Computed values

[ωB97M-V/SMD//B3LYP-D4] aqueous reaction SiH(OH)2-NHSiH3 + HF + HCl (Si–N cleavage, silicon nitride cluster model), 3 further explicit waters, etchant at 1 mol/L, its parts already together, associative path (remark: this method missed its lab check; the change with temperature is unreliable; ωB97M-V's Si-N barriers are far below those from measured etch rates): Gibbs energy barrier at 80 °C (largest rise from the reactants or any minimum reached first) = 32.4 kJ/mol, log10 of the Eyring rate per bond in s⁻¹ (80 °C, 1 mol/L of preassociated etchant) = 8.1
[ωB97M-V/SMD//B3LYP-D4] hydrolysis of the Si–F bond in Si(SiH3)3–F (a cluster model of halogen-etched silicon) in aqueous solution, 1 further explicit water, in pure water, direct path with no adduct (remark: this method missed its lab check; the change with temperature is unreliable): Gibbs energy barrier at 80 °C (largest rise from the reactants or any minimum reached first) = 107.4 kJ/mol, log10 of the Eyring rate per bond in s⁻¹ (80 °C, in pure water) = -3.0, Gibbs energy barrier at 160 °C (largest rise from the reactants or any minimum reached first) = 119.7 kJ/mol, log10 of the Eyring rate per bond in s⁻¹ (160 °C, in pure water) = -1.5
[ωB97M-V/SMD//B3LYP-D4] the aqueous cleavage of the Al-N bond of Al(NH2)2(NH3)-NHAl(NH2)2(NH3) (a cluster model of AlN) by H2O2 (keeping its O-O bond), 3 further explicit waters, etchant at 1 mol/L, a path on which the metal first binds the new group (remark: this method missed its lab check; the change with temperature is unreliable; the metal has fewer neighbors than in many solids, so may react far more easily than its film; the metal may hold too few waters; ωB97M-V's barriers on metals are below measured ones; forms with a further bridge, which can be much lower, were left out): Gibbs energy barrier at 80 °C (largest rise from the reactants or any minimum reached first, even off the path) = 52.3 kJ/mol, log10 of the Eyring rate per bond in s⁻¹ (80 °C, 1 mol/L of etchant) = 5.1
[ωB97M-V/SMD//B3LYP-D4] aqueous cleavage of the Si-O bond of SiH-O at a corner of the cage Si4O6, whose other corners bear H (a cluster model of hydrogen silsesquioxane) by F⁻, 3 further explicit waters, etchant at 1 mol/L, associative path (remark: this method missed its lab check; the change with temperature is unreliable; rough, as its top isn't a saddle): Gibbs energy barrier at 80 °C (largest rise from the reactants or any minimum reached first) = 49.3 kJ/mol, log10 of the Eyring rate per bond in s⁻¹ (80 °C, 1 mol/L of etchant) = 5.6
[ωB97M-V/SMD//B3LYP-D4] the aqueous cleavage of the Si-O bond of SiF3-OSi(OH)3 (a cluster model of SiO2) by HO2⁻ (keeping its O-O bond), 3 further explicit waters, etchant at 1 mol/L, associative path (remark: this method missed its lab check; the change with temperature is unreliable): Gibbs energy barrier at 80 °C (largest rise from the reactants or any minimum reached first) = 47.7 kJ/mol, log10 of the Eyring rate per bond in s⁻¹ (80 °C, 1 mol/L of etchant) = 5.8
[ωB97M-V/SMD//B3LYP-D4] breaking of the Sc-O bond in a cluster model of Sc2O3, ScCl2(H2O)-OSc(OH)2(H2O), on reaction with HF in the aqueous phase, 3 further explicit waters, etchant at 1 mol/L, a path on which the metal first binds the new group (remark: this method missed its lab check; the change with temperature is unreliable; the metal has fewer neighbors than in many solids, so may react far more easily than its film; the metal may hold too few waters; ωB97M-V's barriers on metals are below measured ones; forms with a further bridge, which can be much lower, were left out): Gibbs energy barrier at 80 °C (largest rise from the reactants or any minimum reached first) = 58.1 kJ/mol, log10 of the Eyring rate per bond in s⁻¹ (80 °C, 1 mol/L of etchant) = 4.3
[ωB97M-V/SMD//B3LYP-D4] Si–O cleavage by H3PO4 at SiF2-O in the SiF2O(SiH2O) ring (strained-SiO2 cluster model, aqueous), 3 further explicit waters, etchant at 1 mol/L, associative path (remark: this method missed its lab check; the change with temperature is unreliable): Gibbs energy barrier at 80 °C (largest rise from the reactants or any minimum reached first) = 44.3 kJ/mol, log10 of the Eyring rate per bond in s⁻¹ (80 °C, 1 mol/L of etchant) = 6.3, Gibbs energy barrier at 160 °C (largest rise from the reactants or any minimum reached first) = 59.7 kJ/mol, log10 of the Eyring rate per bond in s⁻¹ (160 °C, 1 mol/L of etchant) = 5.8
[ωB97M-V/SMD//B3LYP-D4] the aqueous cleavage of the Sn-O bond of Sn(CH3)(OH)2-OSn(OH)2CH3 (a cluster model of a tin-oxo resist) by HCl, 3 further explicit waters, etchant at 1 mol/L, its parts already together, a path on which the metal first binds the new group (remark: this method missed its lab check; the change with temperature is unreliable; the vibrations don't confirm a saddle; the metal has fewer neighbors than in many solids, so may react far more easily than its film; the metal may hold too few waters; ωB97M-V's barriers on metals are below measured ones; forms with a further bridge, which can be much lower, were left out): Gibbs energy barrier at 80 °C (largest rise from the reactants or any minimum reached first) = 17.7 kJ/mol, log10 of the Eyring rate per bond in s⁻¹ (80 °C, 1 mol/L of preassociated etchant) = 10.3
[ωB97M-V/SMD//B3LYP-D4] oxidation of the Si-Si bond in the silicon cluster model SiH2F-SiH3 by H2SO5 in aqueous solution, 3 further explicit waters, etchant at 1 mol/L, its parts already together, multistep oxidation (remark: this method missed its lab check; the change with temperature is unreliable): Gibbs energy barrier at 80 °C (largest rise from the reactants or any minimum reached first) = 101.1 kJ/mol, log10 of the Eyring rate per bond in s⁻¹ (80 °C, 1 mol/L of preassociated etchant) = -2.1, Gibbs energy barrier at 130 °C (largest rise from the reactants or any minimum reached first) = 109.8 kJ/mol, log10 of the Eyring rate per bond in s⁻¹ (130 °C, 1 mol/L of preassociated etchant) = -1.3
[ωB97M-V/SMD//B3LYP-D4] breaking of the W-O bond in a cluster model of WO3, WO2(OH)-OWO2OH, on reaction with HF in the aqueous phase, 2 further explicit waters, etchant at 1 mol/L, a path on which the metal first binds the new group (remark: this method missed its lab check; the change with temperature is unreliable; a lower path may exist; rough, as its top isn't a saddle; the metal has fewer neighbors than in many solids, so may react far more easily than its film; the metal may hold too few waters; ωB97M-V's barriers on metals are below measured ones; forms with a further bridge, which can be much lower, were left out): Gibbs energy barrier at 80 °C (largest rise from the reactants or any minimum reached first) = 47.4 kJ/mol, log10 of the Eyring rate per bond in s⁻¹ (80 °C, 1 mol/L of etchant) = 5.9
[ωB97M-V/SMD//B3LYP-D4] the aqueous oxidation of the Ge-Si bond of Ge(OH)3-SiH3 (a cluster model of SiGe) by H2SO5, 3 further explicit waters, etchant at 1 mol/L, its parts already together, multistep oxidation (remark: this method missed its lab check; the change with temperature is unreliable; ωB97M-V's barriers for Ge and SiGe are far above those from measured etch rates): Gibbs energy barrier at 80 °C (largest rise from the reactants or any minimum reached first) = 81.7 kJ/mol, log10 of the Eyring rate per bond in s⁻¹ (80 °C, 1 mol/L of preassociated etchant) = 0.8, Gibbs energy barrier at 130 °C (largest rise from the reactants or any minimum reached first) = 92.3 kJ/mol, log10 of the Eyring rate per bond in s⁻¹ (130 °C, 1 mol/L of preassociated etchant) = 1.0
[ωB97M-V/SMD//B3LYP-D4] cleavage of the Ta–O bond by aqueous F⁻ in the TaO(OH)2-OTaO(OH)2 cluster model of Ta2O5, 1 further explicit water, etchant at 1 mol/L, a path on which the metal first binds the new group (remark: this method missed its lab check; the change with temperature is unreliable; the metal has fewer neighbors than in many solids, so may react far more easily than its film; the metal may hold too few waters; with so few waters the barrier may be far off; ωB97M-V's barriers on metals are below measured ones; forms with a further bridge, which can be much lower, were left out): Gibbs energy barrier at 80 °C (largest rise from the reactants or any minimum reached first) = 47.5 kJ/mol, log10 of the Eyring rate per bond in s⁻¹ (80 °C, 1 mol/L of etchant) = 5.8
[ωB97M-V/SMD//B3LYP-D4] the aqueous cleavage of the Ge-Si bond of Ge(SiH3)(OH)2-SiH3 (a cluster model of SiGe) by HF, 2 further explicit waters, etchant at 1 mol/L, direct path with no adduct (remark: this method missed its lab check; the change with temperature is unreliable; ωB97M-V's barriers for Ge and SiGe are far above those from measured etch rates): Gibbs energy barrier at 80 °C (largest rise from the reactants or any minimum reached first) = 167.7 kJ/mol, log10 of the Eyring rate per bond in s⁻¹ (80 °C, 1 mol/L of etchant) = -11.9
[ωB97M-V/SMD//B3LYP-D4] the aqueous cleavage of the Ge-Si bond of Ge(SiH3)(OH)2-SiH3 (a cluster model of SiGe) by water, 6 further explicit waters, in pure water, direct path with no adduct (remark: this method missed its lab check; the change with temperature is unreliable; ωB97M-V's barriers for Ge and SiGe are far above those from measured etch rates): Gibbs energy barrier at 80 °C (largest rise from the reactants or any minimum reached first) = 162.6 kJ/mol, log10 of the Eyring rate per bond in s⁻¹ (80 °C, in pure water) = -11.2, Gibbs energy barrier at 160 °C (largest rise from the reactants or any minimum reached first) = 178.9 kJ/mol, log10 of the Eyring rate per bond in s⁻¹ (160 °C, in pure water) = -8.6
[ωB97M-V/SMD//B3LYP-D4] Si-H bond oxidation by H2O2 together with F⁻ in water, with the Si(SiH3)F2-H cluster representing silicon, 3 further explicit waters, etchant at 1 mol/L, its parts already together, multistep oxidation (remark: this method missed its lab check; the change with temperature is unreliable): Gibbs energy barrier at 80 °C (largest rise from the reactants or any minimum reached first, even off the path) = 84.9 kJ/mol, log10 of the Eyring rate per bond in s⁻¹ (80 °C, 1 mol/L of preassociated etchant) = 0.3
[ωB97M-V/SMD//B3LYP-D4] aqueous reaction Si(NH2)3-NH2 + HF2⁻ (Si–N scission, SiN_x cluster model), 6 further explicit waters, etchant at 1 mol/L, associative path (remark: this method missed its lab check; the change with temperature is unreliable; ωB97M-V's Si-N barriers are far below those from measured etch rates): Gibbs energy barrier at 80 °C (largest rise from the reactants or any minimum reached first) = 30.5 kJ/mol, log10 of the Eyring rate per bond in s⁻¹ (80 °C, 1 mol/L of etchant) = 8.4
[ωB97M-V/SMD//B3LYP-D4] Si-Si scission by HF(aq) (Si model cluster: Si(OH)3-SiH2SiH3), 3 further explicit waters, etchant at 1 mol/L, associative path (remark: this method missed its lab check; the change with temperature is unreliable): Gibbs energy barrier at 80 °C (largest rise from the reactants or any minimum reached first) = 75.1 kJ/mol, log10 of the Eyring rate per bond in s⁻¹ (80 °C, 1 mol/L of etchant) = 1.8
[ωB97M-V/SMD//B3LYP-D4] cleavage of the Si–N bond of the silicon nitride cluster model SiF3-NHSiH3 by H2SO4 in aqueous solution, 3 further explicit waters, etchant at 1 mol/L, its parts already together, associative path (remark: this method missed its lab check; the change with temperature is unreliable; counts from a minimum that may not be reached; rough, as its top isn't a saddle; ωB97M-V's Si-N barriers are far below those from measured etch rates): Gibbs energy barrier at 80 °C (largest rise from the reactants or any minimum reached first, even off the path) = 55.5 kJ/mol, log10 of the Eyring rate per bond in s⁻¹ (80 °C, 1 mol/L of preassociated etchant) = 4.7
[ωB97M-V/SMD//B3LYP-D4] breaking of the Ta-O bond in a cluster model of Ta2O5, TaO(OH)2-OTaO(OH)2, on reaction with H3PO4 in the aqueous phase, 6 further explicit waters, etchant at 1 mol/L, a path on which the metal first binds the new group (remark: this method missed its lab check; the change with temperature is unreliable; the metal has fewer neighbors than in many solids, so may react far more easily than its film; the metal may hold too few waters; ωB97M-V's barriers on metals are below measured ones; forms with a further bridge, which can be much lower, were left out): Gibbs energy barrier at 80 °C (largest rise from the reactants or any minimum reached first) = 67.6 kJ/mol, log10 of the Eyring rate per bond in s⁻¹ (80 °C, 1 mol/L of etchant) = 2.9, Gibbs energy barrier at 160 °C (largest rise from the reactants or any minimum reached first) = 68.9 kJ/mol, log10 of the Eyring rate per bond in s⁻¹ (160 °C, 1 mol/L of etchant) = 4.6
[ωB97M-V/SMD//B3LYP-D4] the aqueous oxidation of the Si-Si bond of SiH(SiH3)F-SiH3 (a cluster model of silicon) by HO2⁻, 3 further explicit waters, etchant at 1 mol/L, multistep oxidation (remark: this method missed its lab check; the change with temperature is unreliable; another of the molecules may react from a side branch more easily): Gibbs energy barrier at 80 °C (largest rise from the reactants or any minimum reached first) = 33.6 kJ/mol
[ωB97M-V/SMD//B3LYP-D4] the aqueous cleavage of the Si-N bond of Si(OH)3-NHSi(NH2)3 (a cluster model of silicon nitride) by water (helped by H3PO4), 3 further explicit waters, etchant at 1 mol/L, associative path (remark: this method missed its lab check; the change with temperature is unreliable; ωB97M-V's Si-N barriers are far below those from measured etch rates): Gibbs energy barrier at 80 °C (largest rise from the reactants or any minimum reached first) = 66.5 kJ/mol, log10 of the Eyring rate per bond in s⁻¹ (80 °C, 1 mol/L of etchant) = 3.0, Gibbs energy barrier at 160 °C (largest rise from the reactants or any minimum reached first) = 70.8 kJ/mol, log10 of the Eyring rate per bond in s⁻¹ (160 °C, 1 mol/L of etchant) = 4.4
[ωB97M-V/SMD//B3LYP-D4] rupture of the Si–O linkage of Si(OSiH3)2(OH)-OH (a molecular model of SiO2) on attack by HF together with H3PO4 in water, 3 further explicit waters, etchant at 1 mol/L, its parts already together, associative path (remark: this method missed its lab check; the change with temperature is unreliable): Gibbs energy barrier at 80 °C (largest rise from the reactants or any minimum reached first) = 72.6 kJ/mol, log10 of the Eyring rate per bond in s⁻¹ (80 °C, 1 mol/L of preassociated etchant) = 2.1, Gibbs energy barrier at 160 °C (largest rise from the reactants or any minimum reached first) = 91.6 kJ/mol, log10 of the Eyring rate per bond in s⁻¹ (160 °C, 1 mol/L of preassociated etchant) = 1.9
[ωB97M-V/SMD//B3LYP-D4] the aqueous cleavage of the Si-H bond of Si(SiH3)2F-H (a cluster model of silicon) by water (helped by H3PO4), 3 further explicit waters, etchant at 1 mol/L, associative path (remark: this method missed its lab check; the change with temperature is unreliable): Gibbs energy barrier at 80 °C (largest rise from the reactants or any minimum reached first) = 97.3 kJ/mol, log10 of the Eyring rate per bond in s⁻¹ (80 °C, 1 mol/L of etchant) = -1.5, Gibbs energy barrier at 160 °C (largest rise from the reactants or any minimum reached first) = 113.2 kJ/mol, log10 of the Eyring rate per bond in s⁻¹ (160 °C, 1 mol/L of etchant) = -0.7
[ωB97M-V/SMD//B3LYP-D4] Si-H bond scission in SiH2(SiH3)-H by HF2⁻ and NH4⁺ in aqueous solution (model of silicon), 3 further explicit waters, etchant at 1 mol/L, its parts already together, associative path (remark: this method missed its lab check; the change with temperature is unreliable): Gibbs energy barrier at 80 °C (largest rise from the reactants or any minimum reached first) = 84.6 kJ/mol, log10 of the Eyring rate per bond in s⁻¹ (80 °C, 1 mol/L of preassociated etchant) = 0.4